Simulation summary

Q: What does r²SCAN give for FeTaO4 (P-421m)?
A: The density is 7.53 g/cm³, the energy above competing phases is 8 meV/atom and the cohesive energy is 6.50 eV/atom.

Task: estimate the r²SCAN result for Ir2CuB2 (P-3m1).
Answer: density 13.90 g/cm³, energy above competing phases 151 meV/atom, cohesive energy 6.19 eV/atom and states at Fermi level 0.55 per eV per atom

Q: What does r²SCAN give for CaNi4Sn (F-43m)?
A: The density is 7.70 g/cm³, the energy above competing phases is 97 meV/atom, the cohesive energy is 4.15 eV/atom and the states at Fermi level is 0.81 per eV per atom.

Task: estimate the HSEsol result for Pb31TeSe32 (C2/m).
Answer: density 8.29 g/cm³ and energy above competing phases 18 meV/atom

Q: What does r²SCAN give for ZnHfN2 (R-3m)?
A: The density is 8.19 g/cm³, the energy above competing phases is 99 meV/atom and the cohesive energy is 5.43 eV/atom.

Task: estimate the r2SCAN+U result for Al7Cr8Sb8PoO48 (Cmm2).
Answer: density 5.76 g/cm³, energy above competing phases 47 meV/atom and states at Fermi level 0.19 per eV per atom

Task: estimate the r²SCAN result for Th4C3N (R-3m).
Answer: density 10.69 g/cm³, energy above competing phases 3 meV/atom, cohesive energy 7.19 eV/atom and states at Fermi level 0.31 per eV per atom

Task: estimate the r²SCAN result for NaSr3AlSb2Se2 (P2/m).
Answer: density 4.30 g/cm³, energy above competing phases 44 meV/atom and cohesive energy 3.68 eV/atom

Task: estimate the r2SCAN+rVV10 result for Mg2SnSiN4 (Pc).
Answer: density 4.31 g/cm³, energy above competing phases 15 meV/atom and cohesive energy 4.86 eV/atom

Task: estimate the rev-vdW-DF2 result for Ba2YCu2Si2 (R-3m).
Answer: density 4.70 g/cm³, energy above competing phases 14 meV/atom and states at Fermi level 0.43 per eV per atom

Q: What does r²SCAN give for CsW2O6 (R3m)?
A: The density is 7.17 g/cm³, the energy above competing phases is 24 meV/atom, the cohesive energy is 6.09 eV/atom and the states at Fermi level is 0.18 per eV per atom.

Q: What does r2SCAN+U give for CuRu2O6 (Immm)?
A: The density is 6.11 g/cm³ and the energy above competing phases is 22 meV/atom.